Computed values

AlH2(dmap) adsorbed on Al/Ni-terminated NiAl(110) (dmap: 1-dimethylamino-2-propoxide) was studied in r2SCAN+rVV10//rev-vdW-DF2 (remark: the same calculation in rev-vdW-DF2 missed its lab check), where its adsorption energy (negative if bound) equals -2.51 eV and its formation energy (against Al(s), CH4(g), H2O(g), NH3(g) and H2(g)) equals 1.78 eV.
Within ωB97M-V/SMD//B3LYP-D4 with no outer waters and a literature proton hydration energy, the dissociation of [TeOF2(OH)3]⁻ into [TeO2F2(OH)2]²⁻ and H⁺ in water (remark: this method missed its lab check; the method's mean absolute error on like measurements is 4.1 log units) is found to have a pKa at 25 °C of 10.6 and a standard Gibbs energy of reaction at 25 °C of 60.7 kJ/mol.
the asymmetric 45.0° tilt grain boundary about [110], (-2 2 7)/(-5 5 3) in fcc Cu was studied in r²SCAN (remark: not checked against measurements; a lower structure may exist; may depend on the cell's size), where its grain boundary energy equals 0.77 J/m².
Within transition-state theory on r2SCAN+rVV10, the reaction [C4H10N]H* + Ru(EtCp)2 → [C4H10N]Ru(EtCp)* + EtCpH (Ru(EtCp)2 = bis(ethylcyclopentadienyl)ruthenium) at a full inhibitor layer of butylamine (bound by BuNH2 → C4H11N*; 1.7 per nm²) on a-Si3N4 surface bearing 4.3 NH2 groups and 4.3 NH groups per nm² (1.16 nm² cell, gas at 10 Pa) (remark: not checked against measurements; a spectator ligand has slipped on or left its metal; an unconfirmed saddle; its edge-sharing tetrahedra may be unusually reactive; one patch of a glass that a learned potential made; other bonds change too; the slab has a lower form; with estimated vibrations) is found to have a log10 of the prefactor of the reaction from the adsorbed state in s⁻¹ (250 °C) of 12.9 and a log10 of the rate constant of the reaction from the adsorbed state in s⁻¹ (250 °C) of -19.6.
polar orthorhombic HfO2 (space group 29) with cation-site Al at 6.25% and compensating O vacancies on 1.56% of the O sublattice ((111) film at +1% biaxial strain, one quasi-random Hf30Al2O63 cell, uniform polarization reversal with oxygen crossing the cation planes, through Pbcm) was studied in r²SCAN (remark: the same calculation in r2SCAN+rVV10 missed its lab check; real films switch at far lower fields), where its intrinsic coercive field from the path's steepest slope (forward) equals 18.7 MV/cm and its intrinsic coercive field from the path's steepest slope (backward) equals 18.3 MV/cm.
Within rev-vdW-DF2, Al(Me-amd)(C2H5) adsorbed on Al-terminated RuAl(100) (Me-amd: N,N'-dimethylacetamidinate) is found to have a shortest bond from adsorbate Al to surface Al of 2.57 Å, a shortest bond from adsorbate N to surface Al of 2.03 Å, a shortest bond from adsorbate C to surface Al of 2.04 Å, a longest Al-C bond length within the adsorbate of 2.49 Å, a longest C-C bond length within the adsorbate of 1.54 Å and a Al-N bond length within the adsorbate of 1.95 Å.
The γ-line for a rigid shift of 1/2[1-10] on the (110) plane of cadmium telluride (space group #216) was studied in r²SCAN (remark: not checked against measurements), where its unstable stacking fault energy (relaxed only along the normal) equals 566 mJ/m², its fraction of the slip at the energy's maximum (relaxed only along the normal) equals 0.5 and its greatest restoring stress (relaxed only along the normal) equals 4.32 GPa.
An O atom (neighbours Zn at 2.01 Å (which has 4 O), In at 2.14 Å (6 O), In at 2.16 Å (5 O), Ga at 2.32 Å (4 O); 2.41 Å from the defect) at an O vacancy (charge +1; the missing O was bonded to 1 In, 1 Ga and 2 Zn; nearest metals Ga at 1.9 Å, Zn at 2.2 Å, Zn at 2.2 Å, In at 2.4 Å and In at 3.5 Å) in amorphous phase of In-Ga-Zn-O with 3:2:1 cation stoichiometry was studied in LAK on r2SCAN geometries (remark: not checked against measurements; a learned potential made the glass; it may ionize in a larger cell; this form is never the stable one in HSE06), where its isotropic ¹⁷O hyperfine coupling equals -85.0 MHz, its principal ¹⁷O hyperfine value (smallest in size) equals -70.0 MHz, its principal ¹⁷O hyperfine value (middle in size) equals -71.0 MHz and its principal ¹⁷O hyperfine value (largest in size) equals -116 MHz.
Within rev-vdW-DF2//r2SCAN+rVV10, iPrOH adsorbed on Si(111), with one H on each top Si atom (coverage 0.87 per nm², intact) (remark: not checked against measurements) is found to have an adsorption energy (negative if bound) of -0.27 eV.
gaseous SnI (name: tin monoiodide) was studied in ωB97X-D3(BJ), where its Hirshfeld charge on the Sn atom equals 0.19 e, its Hirshfeld charge on the I atom equals -0.19 e, its Hirshfeld spin population on the Sn atom equals 0.90 and its Hirshfeld spin population on the I atom equals 0.10.
Within HSE06 ΔSCF, a Si atom (bonded to 1 F at 1.58 Å and 3 O at 1.61 Å; bonded to the added F; 5.7 Å into the amorphous SiO2 from the interface) at a Si dangling bond (backed by three O) with added F (charge 0; 5.6 Å into the amorphous SiO2 from the interface) in a stack of nitrided SiO2 film on the Si(001) substrate (remark: atoms' shifts narrowly missed their lab check; one small model of the interface; the frozen core made Si's shifts 12% too large in test molecules; includes this model's interface dipole) is found to have a core-level Si 2p binding-energy shift (relative to the mean line inside the Si without the defect) of 4.48 eV.
One impact of a neutral 25 eV Ne atom on clean monoclinic HfO2(-111) surface (incident along the normal, aimed at a point 0.1 Å from the highest Hf atom, on a line that passes 1.69 Å from O at the top and 0.10 Å from Hf 0.9 Å below the top, slab at 0 K, depths below the host's highest atom, negative above it) was studied in r2SCAN molecular dynamics (remark: one trajectory, not a mean), where its kinetic energy of the projectile (at 27.3 fs) equals 15.77 eV, its kinetic energy of the projectile (at 32.5 fs) equals 16.24 eV and its kinetic energy of the projectile (at 37.7 fs) equals 16.27 eV.
An F atom (in C2F3O2; bonded to C, and to Al of the surface) of reacted CF3COOH (split into C2F3O2 (on Al) and H (on O)) on bare, unpassivated (0001) surface of the α polymorph of Al2O3 (coverage 0.73 per nm²) was studied in HSE06 ΔSCF on r2SCAN+rVV10 geometries (remark: not checked against measurements; other products may be lower), where its core-level F 1s binding-energy shift (relative to F bonded to C in gaseous CF3COOH) equals -0.95 eV.
A sodium atom occupying an aluminum lattice site in aluminum nitride (in the growth that favours it most, with chemical potentials relative to the elements of 0 eV for Na and -2.23 eV for Al) was studied in r2SCAN with HSE06 band edges (remark: not converged with the cell's size; not checked against measurements), where its formation energy with Fermi level at valence band top (charge -2) equals 8.91 eV and its formation energy with Fermi level in mid gap equals 3.32 eV.
Within PBE0-D3(BJ)//ωB97X-D3(BJ), the complex of Al(C2H5)(CH3)Cl with Zn(C2H5)(CH3) formed when Al(CH3)2Cl and Zn(C2H5)2 exchange ligands in the gas phase (singlet) (remark: not checked against measurements) is found to have an enthalpy at 298 K relative to the separated reactants of -64.7 kJ/mol.
C2H5N4⁺(aq) (singlet, protonated at ring N ×2; ligand, in any protonation state: 3-amino-1,2,4-triazole) was studied in ωB97M-V/SMD//B3LYP-D4 with no outer waters, where its intrinsic atomic orbital charge on the most negative donor atom equals -0.39 e and its intrinsic atomic orbital charge on the most positive H equals 0.394 e.
Within RPBE//rev-vdW-DF2, the CH3CHCH2/Rh(211) adsorption system (remark: the same calculation in rev-vdW-DF2 missed its lab check) is found to have an adsorption energy (negative if bound) of -0.77 eV and a formation energy (against CH4(g) and H2(g)) of 2.27 eV.
Within r2SCAN with semicore states, a Zn atom (bonded to 4 O at 1.92 to 2.09 Å) in amorphous phase of InGaZnO4 (3 K/ps quench) (defect-free, quenched sample 2) (remark: such values missed their lab check; a learned potential made the glass) is found to have a quadrupole coupling C_Q of ⁶⁷Zn of 23.5 MHz.
interstitial H in amorphous In-Ga-Zn oxide (In:Ga:Zn = 1:2:1) was studied in r²SCAN (remark: a learned potential made the glass; not checked against measurements; in r2SCAN it would probably ionise first at some sites), where its standard deviation over sites of the lowest single-hop barrier (charge -1, H moves among the metals) equals 0.42 eV.
Within PBE0-D3(BJ)//ωB97X-D3(BJ), an oxidative-addition intermediate for Co(CO)2(NO)(g) + Si2H6(g) → Co(SiH3)2(CO)2(NO)(g) (singlet, with both the old and the new bonds) (remark: not checked against measurements; spin-contaminated) is found to have an enthalpy at 298 K relative to the separated reactants of -59.9 kJ/mol.
Within ωB97M-V/SMD//B3LYP-D4 with 12 explicit outer waters, water-solvated C5H9NO4 (singlet, protonated at amine N and carboxyl O; ligand, in any protonation state: L-glutamate) is found to have a mean total intrinsic atomic orbital charge on the outer waters of -0.11 e.
the [HfF(OH)4(H2O)]⁻ anion in water (octahedral, singlet) was studied in ωB97M-V/SMD//B3LYP-D4 with no outer waters, where its intrinsic atomic orbital charge on Hf equals 1.69 e, its intrinsic atomic orbital charge on the F ligand equals -0.64 e, its mean intrinsic atomic orbital charge per hydroxide ligand equals -0.55 e, its intrinsic atomic orbital charge on the water ligand equals 0.16 e and its intrinsic atomic orbital charge on the most positive H equals 0.431 e.
the aqueous cleavage of the Si-N bond of Si(NH2)2F-NHSiH3 (a cluster model of silicon nitride) by H2O2 (keeping its O-O bond) (3 further explicit waters, etchant at 1 mol/L, an alternative to the lowest path found, associative path) was studied in ωB97M-V/C-PCM//B3LYP-D4 (remark: this method missed its lab check; a structure keeps a stray imaginary mode; ωB97M-V's Si-N barriers are far below those from measured etch rates), where its Gibbs energy barrier at 25 °C (largest rise from the reactants or any minimum reached first) equals 64.3 kJ/mol.
A Ga atom (bonded to 4 O at 1.83 to 1.92 Å) in amorphous phase of In-Ga-Zn-O with 4:1:1 cation stoichiometry (defect-free, quenched sample 4) was studied in r2SCAN with semicore states (remark: such values missed their lab check; a learned potential made the glass), where its quadrupole coupling C_Q of ⁷¹Ga equals 30.2 MHz.